DFT results

Q: What does r2SCAN+rVV10 on rescaled r2SCAN geometries give for interstitial P in PtAl2 (Fm-3m, No. 225) (P on the Pt site with the host atom pushed off it, p(PH3) = p(H2) = 1 bar, assuming no compound formation) (remark: not checked against measurements; the lowest interstitial has a host atom off its site, which may take a high barrier to reach; in the undisturbed crystal it would dissolve less, bind to vacancies much more strongly and perhaps move faster; beyond the dilute limit, so only a formal value)?
A: The base-10 logarithm of the solid solubility of phosphorus at 100 °C in atoms per matrix atom is 5.0, the base-10 logarithm of the solid solubility of phosphorus at 400 °C in atoms per matrix atom is 3.4 and the base-10 logarithm of the solid solubility of phosphorus at 800 °C in atoms per matrix atom is 2.9.